Calculations on W on Si's site in 3C-SiC (F-43m) (net spin 1 μB at charge +1 and 2 μB at charge 0) with hybrid DFT (HSE06) yield an E(+/0) - E_VBM of 1.76 eV and an E_CBM - E(+/0) of 0.46 eV. Experiment gives SiC (4H, P63mc) a defect level below the conduction band of 1.45 eV (for W, deep donor (+/0), approximate optical photoionization threshold, photo-induced absorption threshold).